Calculated properties

Q: What does r2SCAN give for Cl on the P site in ordered Ga0.75Al0.25P in P-43m (an ordered alloy) (remark: this charge state isn't settled)?
A: The Bader charge of the Cl atom in charge state +2 is -0.76 e and the Bader charge of the Cl atom in charge state 0 is -0.83 e.